DFT results

At the SevenNet-0 (machine-learned potential) level, MgCdZn6O8 in Cm shows a shear sound speed (polycrystalline) of 2.626 km/s and a θD^el of 375.6 K.
At the SevenNet-l3i5 (machine-learned potential) level, Rb2Cd8As5P in Pm shows a shear sound speed (polycrystalline) of 1.574 km/s and a θD^el of 172.0 K.
According to GGA-PBEsol, AlGa4P5 in I-4m2 has a shear sound speed (polycrystalline) of 3.683 km/s and a θD^el of 447.2 K.
At the GGA-PBEsol level, Zn4ScNaN4 in P2/m shows a shear sound speed (polycrystalline) of 3.783 km/s and a θD^el of 557.8 K.